First-principles data

With r²SCAN on r²SCAN+rVV10 geometries, we obtain for an O atom (bonded to Mo) of intact adsorbed MoOCl4 on alpha-quartz SiO2(0001) bearing 9.7 geminal silanol groups per square nanometer (surface coverage 0.70 nm⁻²) a Bader charge of O (ground state) of -0.64 e.

Calculations on the Ir interstitial in monoclinic hafnium dioxide (charge state +3) with r2SCAN meta-GGA yield a Bader charge of O (one atom 3.4 Å from the defect's centre) of -1.35 e and a Bader charge of O (mean over 2 atoms 4.1 Å from the defect's centre) of -1.34 e.

With r²SCAN on r²SCAN+rVV10 geometries, we obtain for a surface O atom (bonded to H and 2 Al, and to Zr of the adsorbate; level with the adsorbate-free surface's top heavy atom) beside the adsorbed product of the step O-H* + O-Zr(NMe2)3* → (O)2Zr(NMe2)2* + HNMe2 (earlier: Zr(NMe2)4 binds at O-H and loses NMe2 as HNMe2) on hydroxylated α-Al2O3(0001), with 15.3 bridging OH per nm² (coverage 0.73 per nm²) (remark: the product may have lower forms) a Bader charge of O (ground state) of -1.49 e and a Bader charge of O (with the core hole, counting its charge) of -0.93 e.